First-principles data

With r²SCAN+D3(BJ), we obtain for Al1 B2 P2 Sb1 (P3m1) a calculated max. energy gap near EF of 0.804 eV and a calculated energy gap between occupied and unoccupied states of 0.804 eV. Calculations on N6 Nb1 Ta5 (P-62m) with PBEsol yield an elastic stiffness constant C33 of 707.4 GPa, an elastic stiffness constant C44 of 201.0 GPa, a VRH Poisson's ratio of 0.254, a speed of sound (longitudinal, polycrystalline) of 6.637 km/s, a transverse elastic wave velocity in the polycrystal of 3.813 km/s and a Debye temperature (elastic) of 562.9 K. With PBE+D4, we obtain for a (110) slab of In1 P1 (approx. thickness 8 Å, N instead of the outermost P) a conduction band minimum below the vacuum level of 4.57 eV. Calculations on BaPtAs (P213) with PBE yield an electronic DOS in a window of about ±0.4 eV centered on the Fermi energy of 0.415 states/eV per atom.